{"formula": "Sc8FeAl2", "sg": "C2/m", "xc": "r²SCAN", "average net Bader charge per Sc atom [e]": 0.91, "average net Bader charge per Fe atom [e]": -2.52, "average net Bader charge per Al atom [e]": -2.36}
{"formula": "Ag₅MgSr", "sg": "I4̄m2", "xc": "r²SCAN", "remark": "metallic, and in good metals electrons carry most of the heat", "carrier thermal conductivity at room temperature according to the Wiedemann–Franz law [W/(m·K)]": 72, "bulk/shear modulus ratio": 2.94, "longitudinal sound velocity vL [km/s]": 3.58, "speed of sound (transverse waves) [km/s]": 1.73, "average sound velocity [km/s]": 1.95, "ΘD [K]": 211, "glass limit of κ_lat [W/(m·K)]": 0.52}
{"formula": "Zn₂Ni₃Sc", "sg": "P6/mmm", "xc": "r²SCAN", "Sc 3d orbital occupancy per atom": 1.9, "band center ε_3d − EF of occupied Sc states [eV]": -2.24, "Ni 3d orbital occupancy per atom": 9.0, "band center ε_3d − EF of occupied Ni states [eV]": -1.83, "Zn 3d orbital occupancy per atom": 9.9, "band center ε_3d − EF of occupied Zn states [eV]": -7.52}
{"formula": "AgHfVO5", "sg": "C2/c", "xc": "r²SCAN", "theoretical density [g/cm^3]": 6.08}